Computed values

compound & functional & remark & site-to-site jump frequency per path along the second-easiest direction at 25 °C [s⁻¹] & site-to-site jump frequency per path along the second-easiest direction at 100 °C [s⁻¹] & site-to-site jump frequency per path along the second-easiest direction at 250 °C [s⁻¹] & site-to-site jump frequency per path along the second-easiest direction at 400 °C [s⁻¹] \\
\hline
Y monomer on bare GaN(10$\bar{1}$0) & transition-state theory on rev-vdW-DF2 with r2SCAN+rVV10's prefactor & the same calculation in r2SCAN+rVV10 missed its lab check on barriers; the adatom is metastable, as it's lower once it enters or rearranges the surface & 3.5e-38 & 4.6e-28 & 1.5e-16 & 3.8e-10 \\
adsorbed Ni monomer on the clean (001) surface of beta-Mo$_2$N & transition-state theory on rev-vdW-DF2 & the same calculation in r2SCAN+rVV10 missed its lab check on barriers & 0.00011 & 0.20 & 1000 & 120000 \\
a single Na adatom on bare InP(110) & transition-state theory on HSE06//r2SCAN+rVV10 with r2SCAN+rVV10's prefactor & the same calculation in r2SCAN+rVV10 missed its lab check on barriers & 230 & 25000 & 5.3e+06 & 1e+08 \\
single Pb adatom on the Rh(110) surface & transition-state theory on PBEsol & the same calculation in r2SCAN+rVV10 missed its lab check on barriers & 3.7e-08 & 0.00032 & 9.7 & 3000 \\
Si monomer on bare NiAl(110) & transition-state theory on r2SCAN+rVV10 & this method missed its lab check on barriers & 16 & 3100 & 1.3e+06 & 3.8e+07 \\
isolated Bi adatom on clean, distorted cubic TaN(100) & transition-state theory on r2SCAN+rVV10 with rev-vdW-DF2's prefactor & this method missed its lab check on barriers; the slab's magnetism may be an artefact; a soft, vacancy-free slab, unlike the real crystal & 12000 & 450000 & 2.9e+07 & 2.9e+08 \\
Mo/W(2 ML)/Ru(0001) (single adatom, pseudomorphic film) & transition-state theory on PBEsol & not checked against measurements; the search for paths was incomplete; probably depends on the cell's size; the added element's arrangement is assumed; the prefactor is assumed, and may be tenfold off & 4.6e+09 & 2.5e+10 & 1.8e+11 & 5.8e+11 \\
single Al adatom on the W(211) surface & transition-state theory on PBEsol & the same calculation in r2SCAN+rVV10 missed its lab check on barriers & 1.7e-17 & 1.6e-11 & 9.5e-05 & 0.55 \\
adsorbed Al monomer on Cu(110) stretched biaxially by 1.5% & transition-state theory on PBEsol with r2SCAN+rVV10's prefactor & not checked against measurements & 3.5e-07 & 0.0025 & 64 & 18000 \\
single N adatom on bare α-quartz SiO$_2$(0001), closed by siloxane bridges & transition-state theory on rev-vdW-DF2 & the same calculation in r2SCAN+rVV10 missed its lab check on barriers; the adatom is metastable, as it's lower once it enters or rearranges the surface; the prefactor is assumed, and may be tenfold off; only a scale, as the barrier is under 3 kT & 3.3e+12 & 4.7e+12 & 7.6e+12 & 1.1e+13 \\
single H atom adsorbed on the bare ($\bar{1}$11) surface of monoclinic ZrO$_2$ & transition-state theory on rev-vdW-DF2 with r2SCAN+rVV10's prefactor & the same calculation in r2SCAN+rVV10 missed its lab check on barriers; it may desorb before it hops; the saddle lies beneath the surface & 1.8e-18 & 2.7e-12 & 3e-05 & 0.23 \\
single Cl adatom on the Al(110) surface & transition-state theory on r2SCAN+rVV10 & this method missed its lab check on barriers & 150000 & 3.8e+06 & 1.5e+08 & 1.1e+09 \\
a single Sb adatom on Mo(211) & transition-state theory on RPBE with r2SCAN+rVV10's prefactor & the same calculation in r2SCAN+rVV10 missed its lab check on barriers & 7.8e-11 & 2.4e-06 & 0.33 & 230 \\